Calculated properties

* Li<sub>3</sub>Ag<sub>3</sub>Cl<sub>5</sub>Br (space group P3m1, trigonal), neutral Ag vacancy (site 2 of 3), calculated in a cell of 36 atoms: PBE+D3 total spin moment m<sub>s</sub> of the cell 0.999 μB, maximum site-projected spin moment 0.095 μB
* Ga<sub>2</sub>CO(11-20) (space group P3m1, trigonal), 9.9 Å slab: PW91 electronic DOS in a window of about ±0.2 eV centered on the Fermi energy 0.081 states/eV per atom